Computed values

Calculations on a single Ge vacancy in the near-interface region of GeO$_2$ on (001)-oriented Ge (distance to interface 2 = 0.1 Å, in a-GeO$_2$, nearest neighbors 1 × Ge, 3 × O) with HSE06 (remark: one site in one model; one charge is only metastable; the defect moves or rebonds away from this site; includes a wider rearrangement of the stack; this method missed its lab check) yield a trap energy E$_T$ − E$_V$ for the 0/-2 transition, with respect to the a-GeO$_2$ valence band of 4.45 eV and a depth of the (0/-2) defect level below the conduction band edge of amorphous GeO$_2$ of 0.73 eV.